Simulation summary

[r2SCAN] LiBa₂Fe₂N₃ [C2/c, No. 15]: hole mass in the heaviest direction = 9.28 mₑ, holes' distance to the next band at their edge = 1.03 eV, electrons' least distance to the next band, among the states near their edge = 0.04 eV, holes' least distance to the next band, among the states near their edge = 0.83 eV, distance from the electrons' edge to the other spin's = 0.00 eV, distance from the holes' edge to the other spin's = 0.00 eV
[r2SCAN] Mo3O9·H2O [P1]: volume = 12.0 Å³/atom
[r2SCAN] TiMoP2 [P-6m2]: net moment = 0.00 μB/atom
[PBEsol] rock-salt NbC [Fm3̄m, No. 225]: phonon-limited resistivity at 300 K = 17.6 μΩ cm; vs experiment: resistivity 19 μΩ cm
[G₀W₀@r2SCAN (with r2SCAN's spin-orbit coupling added)] TlGaS₃ [Cmc2₁, No. 36]: calculated least direct gap by G0W0 with spin-orbit coupling = 1.50 eV, calculated excess of the least direct gap over the band gap by G0W0 with spin-orbit coupling = 0.08 eV
[r2SCAN] LiAgBr2 [R-3m]: electronic permittivity by r2SCAN = 4.04
[r2SCAN+rVV10] CsBr₄Cl [Cmcm, No. 63]: energy of formation = -0.80 eV/atom
[PBE] Th2AsN2 [I4/mmm]: net moment = 0.00 μB/atom
[r2SCAN with the coupling to phonons] NbZnAl2 [I4/mmm]: Sommerfeld coefficient γ in r2SCAN = 2.59 mJ/(mol K²)
[r2SCAN+rVV10] TlCu₂Se₂ [I4/mmm, No. 139]: least plasma energy over polarisations = 2.08 eV, share of sunlight that a flat surface absorbs = 61 %, plasmonic quality −ε1/ε2 at 633 nm = 0.00, reflectance at 633 nm = 28 %
[r2SCAN+rVV10] ReO₂F [Cmmm, No. 65]: volume = 14.1 Å³/atom
[rev-vdW-DF2] As₂Te₂Se [R3̄m, No. 166]: density = 6.01 g/cm³, energy above competing phases = -14 meV/atom